B2GP-PLYP-D3(BJ)//ωB97X-D3(BJ) run on gaseous ZrH(iPr)3, name: hydridotriisopropylzirconium (remark: not checked against measurements) finished: IP_vert = 7.77 eV, IP_ad (cation rearranges during geometry optimization) = 6.90 eV, electron affinity (adiabatic, anion rearranged) = 0.09 eV, anion VDE (rearranged anion structure) = 0.37 eV
RPBE//rev-vdW-DF2 run on reaction Al(C2H5)2(dmap)* → Al(C2H5)(dmap)* + C2H5* on Al/Cu-terminated θ-CuAl2(101), dmap: 1-dimethylamino-2-propoxide finished: activation energy from the adsorbed reactant = 0.67 eV, apparent activation energy relative to the gas-phase reactant = 0.72 eV
HISS run on interstitial O near the interface of amorphous HfO2 on amorphous In2O3, 1.4 Å into the amorphous In2O3 from interface 1, bonded to 2 In + 1 O at charge +2, bonded to 4 In at charge -2 (remark: one site in one model; not converged with the cell's size; the same calculation in HSE06 missed its lab check) finished: U_eff = E(q+1) + E(q−1) − 2E(q) at q = -1 = -1.26 eV
r2SCAN molecular dynamics run on Si0.5Ge0.5(100)-(2×1), with one H on each dimer atom, recoil ejection of H from the surface, kick 50° from the outward normal at a random open azimuth to the H atom, which has 1 H-Ge bond to the surface and is outermost, 1.22 nm² cell at 0 K, one trajectory after a recoil of 4.046 eV finished: attractive force drawing H back to the surface after 3.5 fs = 2.19 eV/Å, attractive force drawing H back to the surface after 10.19 fs = 0.33 eV/Å, attractive force drawing H back to the surface after 22.13 fs = 0.06 eV/Å, attractive force drawing H back to the surface after 38.02 fs = 0.02 eV/Å, attractive force drawing H back to the surface after 56.94 fs = 0.02 eV/Å
RPBE//r2SCAN+rVV10 run on W(100) slab, initially bare, with F surface coverage of 15.0 atoms per square nanometre, cell area 0.80 nm² (remark: r2SCAN+rVV10 missed its lab check on level shifts; r2SCAN+rVV10's magnetism here may be an artefact) finished: vacuum level relative to the Fermi level = 6.08 eV, Δφ vs. the unmodified surface = 1.90 eV
HSE06-D3(BJ)//r2SCAN+rVV10 run on silicon (100)-(2×1) with a single chlorine on each dimer atom, etch step (*Si)2(*SiCl)GeCl + Cl(g) → (*Si)(*SiCl)GeCl2 + *Si• (Cl• breaking the Ge-Si back bond, from the Ge side; Ge in place of the reacting Si atom), cell area 1.18 nm² (remark: not checked against measurements; without the halogen atom's spin-orbit coupling) finished: adsorption energy before reaction (negative if bound) = -0.24 eV, reaction energy referenced to the separated reactants = -1.09 eV
hybrid DFT (HSE06) run on interstitial O near the a-HfO₂/a-SiO₂ interface, defect bonded to 1 Hf and 1 Si at q = 0 and to 2 Hf and 1 Si at q = -2, located in amorphous HfO₂ 2.1 Å from interface 2 (remark: one site in one model; its depth differs with its charge; this method missed its lab check) finished: isotropic HFCC (17O) of the atom with the largest spin population, charge state -1 = -55.2 MHz
DFT (r2SCAN) run on a-InGaZnO (In:Ga:Zn = 1:3:2), O atom (bonded to 3 Ga; 2.57 Å from the defect) at interstitial H (charge +1; as a hydroxyl; nearest metals Zn at 2.3 Å, In at 2.6 Å, Ga at 2.8 Å, Zn at 2.9 Å and Ga at 2.9 Å) (remark: not checked against measurements; a learned potential made the glass; includes a lasting rearrangement of the glass; without the cell's charged background, about 0.2 eV higher per unit of positive charge; with the core hole its sign may differ) finished: initial-state O 1s core-level shift (CLS) from the mean O binding energy in the defect-free film = 0.35 eV, initial-state ΔBE(O 1s) vs. the same atom without the defect = -0.01 eV
HISS run on ZnO, P substitutional on O, spin-polarized, total moment 1 μB at charge state +2 and 0 μB at charge state +1 (remark: one charge is never the lowest (negative U)) finished: mass-weighted lattice relaxation ΔQ between the +2 and +1 charge states = 5.53 amu^½ Å, largest atom displacement on changing charge state, +2/+1 = 0.39 Å
DFT (r2SCAN) run on interstitial B at the Σ9 (221)[1-10] symmetric tilt grain boundary in CsCl-type NiAl, GB coverage: 1 B/(0.25 nm²), loading: tension along the GB normal, T: 0 K, lateral lattice: fixed, bicrystal: 56 sites, min. width: 4.0 Å, GB spacing: 14 Å (remark: not checked against measurements; a lower structure of the boundary may exist) finished: last normal stress before it first gives way = 17.7 GPa
LAK on r2SCAN geometries run on amorphous In-Ga mixed oxide with a molar In-to-Ga ratio of 1:5, O atom (bonded to 3 Ga; to 2 Ga without the defect; 3.96 Å from the defect) at an O vacancy holding one H (charge +1; as H on metal; the missing O was bonded to 3 Ga; nearest metals Ga at 1.8 Å, Ga at 2.0 Å, Ga at 2.1 Å, Ga at 3.1 Å and Ga at 3.6 Å) (remark: such values missed their lab check; a learned potential made the glass) finished: electric quadrupole coupling constant C_Q of the O-17 nucleus = 5.96 MHz
DFT (r2SCAN) run on amorphous In-Ga mixed oxide with a molar In-to-Ga ratio of 1:2, O atom (bonded to 1 In and 2 Ga; 3.60 Å from the defect) at interstitial H (charge -1; as H on metal; nearest metals Ga at 1.6 Å, Ga at 1.8 Å, Ga at 2.9 Å, Ga at 3.1 Å and In at 3.2 Å) (remark: not checked against measurements; a learned potential made the glass; usually not the lowest form at this charge; includes a lasting rearrangement of the glass; without the cell's charged background, about 0.2 eV higher per unit of positive charge; with the core hole its sign may differ) finished: initial-state O 1s core-level shift (CLS) from the mean O binding energy in the defect-free film = -0.44 eV, initial-state ΔBE(O 1s) vs. the same atom without the defect = -0.21 eV
HSE06-D3//r2SCAN+rVV10 run on hydroxylated monoclinic HfO₂(001) (7.6 bridging OH per nm²) with adsorbed N₂, undissociated, 0.95 molecules/nm² (remark: not checked against measurements) finished: adsorption energy (negative if bound) = -0.21 eV
hybrid DFT (HSE06) run on Si vacancy with added 2 H near the interface of HfO2/SiO2 on Si(001), 3.0 Å into the silicon from its upper (001) interface with SiO₂ (interface 1) (remark: one site in one model) finished: spin-only total magnetic moment of the supercell, charge state +1 = 1 Bohr magnetons, largest local magnetic moment by Hirshfeld analysis, on Si, charge state +1 = 0.36 Bohr magnetons
rev-vdW-DF2 run on transition state for diffusion of N into the Si-terminated C49-TiSi2(021) surface, axes a < c < b, the most weakly bound atom of an adsorbed layer of 4.9 N atoms/nm² (4 per cell), with the others left on the surface, between its most stable site up to 2.37 Å deep and that 2.37 to 4.73 Å deep (remark: the real surface would probably be partly covered by its own adatoms) finished: largest shift in a host atom's position caused by all nitrogen atoms in the cell = 0.84 Å, E_strain of the host lattice (whole cell, due to all N atoms) = 3.04 eV
B3LYP-D4/C-PCM run on the second transition state in the aqueous cleavage of the Si-N bond of Si(CH2SiH3)(OH)2-NHSiH3 (a cluster model of SiCN) by H2PO4⁻, 3 further explicit waters, etchant at 1 mol/L, associative path; at this point: Si-N breaks finished: Si-N bond distance (bond to the leaving group) = 2.504 Å, absolute value of the imaginary frequency = 98 1/cm
r2SCAN+rVV10 run on a shorted capacitor of polar (Pca21) HfO2 (001) between VO2-ended SrVO3(001) electrodes, 8 cation planes thick, cubic perovskite SrVO3 strained to fit the film, abrupt single-domain model, polarization counted from cubic fluorite (remark: this method missed its lab check; the electrode is strained by up to 7.2%; an electrode reconstructed; sensitive to spin; includes any change in the interface's bonding) finished: Φn(P away from electrode) − Φn(P toward electrode) = -0.85 eV, effective interfacial screening length = -0.059 Å
RPBE run on tin interfacial diffusion at the coincidence-lattice interface of Ru(0001) against Ti-terminated TiN(111), 16:13 lattice match, 13.9° rotation, strains of 0.3% and 0.3% in TiN (remark: the same calculation in r2SCAN missed its lab check; an idealized interface) finished: Em of the substitutional Sn–Ru vacancy pair along [2-1-10] = 2.27 eV, Em of the substitutional Sn–Ru vacancy pair along [01-10] = 2.27 eV
r2SCAN+rVV10//rev-vdW-DF2 run on elementary step *SiBr₃ → *SiBr₂ + *Br on tetragonal-phase MoSi₂(110) with mixed Mo/Si termination (remark: the same calculation in rev-vdW-DF2 missed its lab check) finished: activation energy from the adsorbed reactant = 0.14 eV
DFT-PBEsol run on AlNi₃ [Pm-3m, cubic], antisite mixing between the sublattices, Bragg–Williams order parameter 0.74, with 1 for perfect order and 0 for complete disorder, initialized ferromagnetically (remark: any ferromagnetism of this host is weak, and may not be real) finished: site-averaged absolute magnetic moment = 0.13 Bohr magnetons, max. abs. site magnetic moment = 0.55 Bohr magnetons
r2SCAN ΔSCF run on zinc-blende CdTe [F-43m], Te on Cd's site, charge 0, atom: Cd with 4 Te at 2.76 to 2.88 Å, 4.6 Å from the defect (remark: such values missed their lab check, which had only other elements) finished: Cd 3d core-level shift (CLS) referenced to the ideal bulk crystal = -0.20 eV, initial-state contribution to the Cd 3d core-level shift relative to the perfect crystal = -0.19 eV, final-state relaxation contribution to the Cd 3d BE shift from the perfect-lattice value = -0.01 eV
transition-state theory with Eckart tunneling on CCSD(T)//ωB97X-D3(BJ) run on gas-phase conversion of Al(CH₃O)(CH₃)₂ to Al(CH₃O)₂(CH₃) via protonolysis by CH₃OH with release of CH₄ (remark: the same calculation in ωB97M-V missed its lab check on rates; overstated, as the saddle lies below the reactants) finished: log10 of the high-pressure-limit rate constant (cm³ molecule⁻¹ s⁻¹) at 100 °C = -13.3, log10 of the high-pressure-limit rate constant (cm³ molecule⁻¹ s⁻¹) at 200 °C = -13.6, log10 of the high-pressure-limit rate constant (cm³ molecule⁻¹ s⁻¹) at 300 °C = -13.7, log10 of the high-pressure-limit rate constant (cm³ molecule⁻¹ s⁻¹) at 400 °C = -13.8
ωB97X-D3(BJ) run on gas-phase conversion of RuCl₄ to RuCl₃I via protonolysis by HI with release of HCl (remark: a ground state's spin is unsure) finished: newly formed Ru–I bond distance in product 1 = 2.47 Å, Mayer bond order between the newly bonded Ru and I atoms in the first product = 1.24, Hirshfeld atomic charge of ruthenium in product 1 = 0.44 e
LAK with a full core hole on r2SCAN geometries run on a-InGaZnO (In:Ga:Zn = 1:2:1), O atom (neighbours Ga at 1.88 Å (which has 4 O), Zn at 1.98 Å (4 O), Zn at 2.04 Å (4 O), In at 2.48 Å (6 O)), non-defective cell, melt-quench realization 6, spectrum broadened by 1 eV, photon energies calibrated using the experimental ZnO peak (remark: such values missed their lab check; a learned potential made the glass) finished: O K-edge XANES onset energy at σ = 0.25 Mb = 532.19 eV, normalized first moment of the O K-edge XAS spectrum over 528–548 eV = 538.19 eV, O K-edge XAS peak position (1st of 2 peaks) = 534.6 eV, photon energy of O K-edge absorption peak 2 of 2 = 539.0 eV
hybrid DFT (HSE06) run on a regular In-O bond near the interface of Al2O3 on cation-terminated In0.5Ga0.5As(001), 0.5 Å into the amorphous Al2O3 from interface 1, the upper cation-terminated (001) face of In0.5Ga0.5As against Al2O3, total charge 0, reaction: In-O + H2O → In-OH + H-O (remark: one path at one site in one model; not checked against measurements) finished: initial-state energy, EIS, with the lone neutral site and H₂O in the gas phase as the energy zero = 0.62 eV, ETS − E(site⁰) − E(H₂O, gas) = 1.09 eV
HSE06-D3(BJ)//r2SCAN+rVV10 run on hydroxylated rutile SnO2(110), with 4.7 terminal OH and 4.7 bridging OH per nm², reaction O-H* + SnCl2 → O-SnCl* + HCl (first ligand exchange), 1.29 nm² cell (remark: r2SCAN+rVV10 missed its lab check on barriers; a lower path may exist; sensitive to the slab's thickness) finished: transition state energy with respect to the isolated reactants = -0.52 eV, backward barrier from the adsorbed products = 0.18 eV
r2SCAN+rVV10//rev-vdW-DF2 run on C₂H₂* → 2 CH* on mixed Al/Co-terminated CoAl(110) with 4.4 CO/nm² preadsorbed, A = 0.91 nm² (remark: the same calculation in rev-vdW-DF2 missed its lab check on clean surfaces' barriers; any barrier to entering the layer is left out; the slab's lower magnetic state isn't used) finished: apparent activation energy relative to the gas-phase reactant = -1.59 eV
r2SCAN+rVV10 run on short-circuited Mo(110)/HfO₂(001)/Mo(110) capacitor with a polar Pca2_1 film, 8 cation planes thick, bcc Mo strained to fit the film, abrupt single-domain model, polarization counted from cubic fluorite, with 1/2 O added and 1/2 H added for each outermost cation at its top interface, polarized toward the top interface (remark: the same calculation in HSE06 missed its lab check) finished: Φn (P pointing away from the interface) = 1.87 eV, EC − EF at the interface that the polarisation points towards = 1.73 eV, Schottky barrier for holes ΦBp (P away from the contact) = 3.09 eV, hole barrier height for polarization directed toward the interface = 3.23 eV
RPBE//rev-vdW-DF2 run on reaction MoCp2Cl2(g) + 5/4 NH3(g) → Mo(s) + 7/4 CpH(g) + 5/4 HCN(g) + 2 HCl(g) (remark: this method missed its lab check, putting depositions too far uphill) finished: ΔE_elec of reaction = 2.82 eV, Gibbs free energy change at 200 °C for gaseous reactants and products each at 1 bar = 0.28 eV, Gibbs free energy change at 300 °C for gaseous reactants and products each at 1 bar = -0.16 eV, Gibbs free energy change at 400 °C for gaseous reactants and products each at 1 bar = -0.60 eV
LC-ωPBE-D3(BJ)/SMD//B3LYP-D4 run on aqueous cleavage of the Zn-O bond of Zn(OH)(H2O)2-OIn(OH)2(H2O) (a cluster model of an oxide of In, Ga, Zn or Sn, such as IGZO or ITO) by water, hydrolysis pathway, in pure water, 3 extra water molecules treated explicitly (remark: this method missed its lab check; the change with temperature is unreliable; the metal has fewer neighbors than in many solids, so may react far more easily than its film; the metal may hold too few waters; ωB97M-V's barriers on metals are below measured ones; forms with a further bridge, which can be much lower, were left out) finished: per-bond log10 TST rate (rate in s⁻¹) in water alone at T = 80 °C = 6.3, per-bond log10 TST rate (rate in s⁻¹) in water alone at T = 160 °C = 6.5
ωB97M-V//ωB97X-D3(BJ) run on gaseous Sc(OAc)3, name: tris(acetato)scandium finished: O 2p component of the MO emptied upon vertical ionization = 96 %, √⟨r²⟩ of the orbital emptied upon vertical ionization = 2.4 Å
CCSD(T)//ωB97X-D3(BJ) run on gaseous Pd(allyl)2, name: bis(allyl)palladium (remark: not checked against measurements; the ion is at best metastable) finished: adiabatic electron affinity = -0.11 eV, negative-ion vertical detachment energy = 0.65 eV